rev-vdW-DF2 run on SnWSe4 (P2/m) finished: average volume per atom = 24.0 Å³/atom